| crystal | space group | system | functional | remark | net magnetic moment [μB/atom] |
|---|---|---|---|---|---|
| MnBi2Se2Te2 | - | sheet | WC | - | 0.71 |
| MnSnTi2O6 | R3 | on the lattice of MnCoTi2O6 | PBEsol | - | 0.50 |
| Cd2Ni2Ta2O9 | P-3c1 | - | r²SCAN | - | 0.27 |
| HFeO2 | Cm | - | vdW-DF-C09 | - | 0.00 |
| FePtLiNi | Pmmm | - | PBE | - | 0.99 |
| ordered TiVS3.5Se0.5 | Pm | - | optB88-vdW | - | 0.11 |
| LiCaVF6 | P-31c | in the unit cell of LiCaInF6 | LDA+U | - | 0.22 |
| CaFeO2 | Cmmm | - | PBE | not the ground state | 0.00 |
| Zr2FeIr5B2 | P4/mbm | - | PBE | - | 0.36 |
| Fe2Pt3Ni3 | P4mm | uniaxial [001] strain of +2% | PBE | - | 1.15 |
| Fe3Co4PtNi4 | Pmm2 | - | LDA | - | 1.39 |
| VSSe | - | sheet | WC | - | 0.18 |
| FeZnMn4O8 | F-43m | - | r²SCAN | - | 0.86 |
| Sr2NiAlO5 | Ima2 | - | r²SCAN | - | 0.11 |
| LiFeO2 | P63mc | +1.5% (0001) biaxial strain, out-of-plane dimension fixed | PBE | not the ground state | 1.21 |
| Ni20B6Sn3 | Fm-3m | - | PBE | - | 0.00 |